With PET-OMAD-S (machine-learned potential), we obtain for rhombohedral TiTa₂GeC₄ [No. 160] a volume per atom of 10.6 A^3/atom.